DFT results

We ran r2SCAN+rVV10 on a sheet of CaMgP2Se6 in R3 (2 layers) and found that its cleavage energy is 0.25 J/m².
We ran HSE on neutral antisite lanthanum on the barium sublattice in BaLaTe2 in R3m, rhombohedral (28-atom cell, from the pure elements) (remark: doubtful: it includes the strain energy of another functional's geometry) and found that its formation energy is 0.55 eV.
We ran HISS+SOC on the (100) surface of LaIr2GeP in P4/nmm (8.3 Å film) and found that its density of states within about 0.2 eV of the Fermi level is 0.319 states/eV per atom.
When Ga4AlBN4Bi2 in Cm, monoclinic is calculated with r²SCAN, the density of states within about 0.4 eV of the Fermi level is 0.197 states/eV per atom.
We ran r²SCAN on an arsenic-on-tellurium substitution (site 4 of 6) in BeHg2Te3 in P3m1, trigonal (1 in 24) and found that its calculated gap between filled and empty levels is 0.000 eV.
When the (010) surface of Y2PdGa2 in C2/m (4.3 Å film) is calculated with r²SCAN, the work function is 3.48 eV.
When an yttrium-on-strontium substitution in Ba5Sr4Ca4 in P-1, triclinic (1 in 8) is calculated with vdW-DF2 (remark: doubtful: it includes the strain energy of another functional's geometry), the substitution energy is 0.43 eV.
We ran GGA-PBEsol on a Ti4SnN2O(11-20) slab in P-6m2, hexagonal (7.6 Å film) and found that its surface energy is 2.00 J/m².
When a sheet of PtTeSe4 in P-1 (2 layers) is calculated with r2SCAN+D3(BJ), the cleavage energy is 0.40 J/m².
When a CrMoCN(11-20) slab in P3m1, trigonal (7.0 Å film) is calculated with DFT-LDA, the work function is 4.54 eV.
We ran HSE on an YAgSe2(11-20) slab in P-3m1, trigonal (16.1 Å film) and found that its calculated band gap is 2.31 eV.
When the (010) surface of Rh2S3 in Pbcn (8.9 Å film) is calculated with r²SCAN, the mean distance to the nearest neighbour is 2.290 Å, the distance between the film's outermost nuclei is 8.315 Å and the shortest distance between two atoms is 2.231 Å.